| crystal | symmetry | system | theory | remark | result |
|---|---|---|---|---|---|
| slab of Ge(111) whose top-layer atoms are each capped with one H | - | etch step (*Ge)GeF3 + HF(g) + HF(g) → *GeH + GeF4(g) + HF(g) (HF breaking the last Ge-Ge back bond, with a second HF as the proton's relay; once the site has reacted with 2 HF), simulation box with 1.25 nm² in-plane area | transition-state theory on RPBE//r2SCAN+rVV10 | r2SCAN+rVV10 missed its lab check on barriers; other bonds change too | common logarithm of the rate coefficient in s⁻¹ for crossing the barrier from the adsorbed state at 25 °C -26.8; common logarithm of the rate coefficient in s⁻¹ for crossing the barrier from the adsorbed state at 250 °C -10.5 |
| Rh–acac bond cleavage on Rh(100) (Rh(acac)(CO)₂* → Rh(CO)₂* + acac*) | - | acac: acetylacetonate | RPBE//rev-vdW-DF2 | - | forward barrier E_a,fwd, referenced to the adsorbed reactant 0.77 eV; saddle-point energy with respect to the gaseous reactant -0.55 eV |
| hexagonal Ti₃SiC₂ | P6₃/mmc | H interstitial, minimum-energy configuration, H uptake from H₂ gas | RPBE on rescaled r2SCAN geometries | not checked against measurements | dissolution energy neglecting zero-point vibrations 0.53 eV; impurity solution energy after r2SCAN zero-point correction 0.52 eV |
| bilayer of GaSe-type Ga2SeTe (Se-Ga-Ga-Te from the bottom) on ZrSe2 in AbC BaaB stacking | - | stacking order: bottom → top, anions: uppercase, in-plane lattices: strained to match | rev-vdW-DF2 | not checked against measurements; rough, as the gap is nearly or fully closed | electrostatic potential offset between vacuum plateaus (top minus bottom) 360.8 mV; ω_shear (rigid layers) 11.8 cm-1; wavenumber of the rigid-layer breathing mode 26.8 cm-1 |
| In-Ga-O in the amorphous phase (In:Ga at. ratio 1:5) | - | O atom (bonded to 1 In and 2 Ga; to 1 In and 3 Ga without the defect; 2.95 Å from the defect) at interstitial H (charge -1; as a hydroxyl; nearest metals Ga at 2.2 Å, Ga at 2.3 Å, In at 2.7 Å, Ga at 3.3 Å and Ga at 3.6 Å) | r2SCAN meta-GGA | such values missed their lab check; a learned potential made the glass; the structure isn't a minimum in HSE06; it may ionize in a larger cell; metals trap two of the electrons, and in HSE06 such forms are almost never as stable as charge +1 | ¹⁷O quadrupole coupling constant (C_Q) 5.24 MHz; EFG tensor asymmetry 0.46 |
| polar orthorhombic (Pca21) Hf₀.₅Zr₀.₅O₂ with Tm on 6.25% of the cation sites and compensating vacancies on 1.56% of the O sites | - | σ = 0, one Hf₁₅Zr₁₅Tm₂O₆₃ SQS supercell, coherent polarization reversal with polar/spacer layer exchange | r2SCAN meta-GGA | not checked against measurements; the band's highest image may be no saddle | switching barrier E_b 48.7 meV per formula unit |
| amorphous SiO₂ film surface carrying 4.1 fluorine atoms per nm² | - | etch step (*O)SiF3 + CF3(g) → *O• + SiF3(CF3)(g) (CF3• breaking the last Si-O back bond, from the Si side; once the site has reacted with 2 HF), starting geometry around one Si atom: Si-F bonds of 1.56, 1.57 and 1.57 Å, Si-O bond of 1.60 Å, in a cell of 1.45 nm² | transition-state theory on HSE06-D3(BJ)//r2SCAN+rVV10 with a ωB97M-V cluster correction | r2SCAN+rVV10 missed its lab check on barriers; a lower path may exist; one patch of a glass that a learned potential made; one site of one small amorphous model; semilocal DFT tends to lower or remove radicals' barriers; the surface is metastable, as it has a lower form | log10 of the rate of passing over the activation barrier in s⁻¹ per available site, gas reactant at 1 Torr, 25 °C -55.9; log10 of the rate of passing over the activation barrier in s⁻¹ per available site, gas reactant at 1 Torr, 250 °C -31.8; log10 of the rate of passing over the activation barrier in s⁻¹ per available site, gas reactant at 1 Torr, 600 °C -18.8; log10 of the unimolecular rate constant in s⁻¹ at 25 °C, adsorbed state to transition state -47.1 |
| Si–N scission of a water-solvated silicon nitride cluster (Si(NHSiH₃)₂(OH)-NHSiH₃) by H₃PO₄ in combination with the H₃O⁺ cation | - | reactants plus 3 explicit H2O, preformed etchant complex conc. 1 M, associative mechanism | ωB97M-V/SMD//B3LYP-D4 | this method missed its lab check; ωB97M-V's Si-N barriers are far below those from measured etch rates | largest free energy barrier at 25 °C measured from the reactants or any preceding minimum 43.9 kJ mol⁻¹; log10(k_Eyring/s⁻¹) per bond at 25 °C with 1 mol/L pre-associated etchant 5.1 |
| H interstitial near the amorphous HfO₂/monolayer WSe₂ interface | - | d = 5.6 Å from interface 2 into a-HfO₂, bonding: 1 O (q = +1), 3 Hf (q = -1) | r2SCAN+rVV10 | one site in one model; the same calculation in HSE06 missed its lab check | E_t − E_V (+1/-1, ML WSe₂) 1.31 eV |
| MoSi2 | I4/mmm | Ga migration by the vacancy mechanism, on Si's site, paired with a vacancy of Si | r2SCAN meta-GGA | - | QTAIM (Bader) net atomic charge of Ga at the saddle point 0.11 e; μ(Ga) at the transition state 0 μ_B; defect relaxation volume in the saddle-point configuration 1.9 Å^3; closest Ga-Si contact in the saddle-point configuration 2.57 Å; closest Ga-Mo contact in the saddle-point configuration 2.65 Å |
| pristine InAs (110) facet | - | In atom (in C2H6In; bonded to 2 C, and to As of the surface) of the adsorbed product of the step InMe3 → InMe2* + Me*, adsorbate coverage of 0.64 per nm² | PBEsol ΔSCF on r2SCAN+rVV10 geometries | its lab check passed, but had no case like this; its calibration, in a metal, may not carry over; the product may have lower forms | In 3d5/2 core-level binding energy (CLBE, from the surface's pre-adsorption vacuum level, aligned to one measured peak) 449.49 eV |
| fluorinated monoclinic HfO2(-111), with 18.3 F per nm² | - | C atom (bonded to O and Co; C-O 1.18 Å, C-Co 1.67 Å) of intact adsorbed CoCp(CO)2, coverage 0.76 per nm² | PBEsol ΔSCF on r2SCAN+rVV10 geometries | its lab check passed, but had no case like this; the surface is metastable, as it has a lower form; a bond of the surface opens; less sure, as electrons probably drifted into a level that the hole pulls down | C 1s core-level binding energy (CLBE, from the surface's pre-adsorption vacuum level, aligned to one measured peak) 293.12 eV |